{"formula": "rhombohedral InGaZnO₄ (R3m) with Mn substituting for 11.1% of the Ga (1.4×10²¹ dopants per cm³)", "case": "crystal with Ga and Zn in separate layers, periodic array of neutral dopants, at the undoped r2SCAN lattice, no spin-orbit coupling", "xc": "HSE06 on r²SCAN geometries", "remark": "not checked against measurements", "mean energy of the lowest minority-spin Mn d level in the conduction band (above the valence band edge) [eV]": 5.70, "bottom of the lowest minority-spin Mn d level in the conduction band (above the valence band edge) [eV]": 5.47, "top of the lowest minority-spin Mn d level in the conduction band (above the valence band edge) [eV]": 5.96, "filling of the lowest minority-spin Mn d level in the conduction band [%]": 0.0, "share on Mn of the lowest minority-spin Mn d level in the conduction band [%]": 74}